Computed values

compound & space group & functional & result \\
\hline
FeGeOTe & Pbcm & r²SCAN+rVV10 & theoretical least direct gap 0.32 eV; theoretical band gap with spin-orbit coupling 0.20 eV \\
HfMnO12S3 & R3c & r²SCAN+U & sizes of spin moments (with spin-orbit coupling, Mn) 4.28 μB \\
CaCuAl6 intermetallic & P4/mmm & DFT (r2SCAN) & unscreened plasma energy of free electrons 4.48 eV; least unscreened plasma energy over polarisations 3.85 eV; lowest plasmon 14.35 eV; sunlight absorbed by an opaque piece 39 %; daylight through a 10 nm film 12 %; width of hyperbolic range 0.00 eV \\
Br2Cl4TaTl2 & C2/m & r²SCAN+rVV10 & sizes of spin moments (with spin-orbit coupling, Ta) 0.51 μB \\
hafnium selenide (HfSe) & Pnma & hybrid DFT (HSE06) & theoretical band gap with spin-orbit coupling 0.00 eV \\
PdPtBi intermetallic & C2/m & DFT (r2SCAN) & electrons per atom (filled shells, Pd 4d) 9.3; band centre from the Fermi level (filled shells, Pd 4d) -2.78 eV; electrons per atom (filled shells, Pt 5d) 9.1; band centre from the Fermi level (filled shells, Pt 5d) -3.12 eV; electrons per atom (filled shells, Bi 6s) 1.8; band centre from the Fermi level (filled shells, Bi 6s) -11.11 eV \\
InGaSe3 & P61 & r²SCAN+rVV10 shifted to the HSE06 gap & theoretical onset above band gap 0.11 eV; onset of direct absorption at 10 per μm 3.05 eV; direct absorption at 589 nm 0.00 per μm; efficiency of an ideal solar cell 0.5 μm thick by direct absorption 13.3 % \\
C12H12Cu2O4S4 & P21/c & r²SCAN+rVV10 & theoretical band gap 1.71 eV \\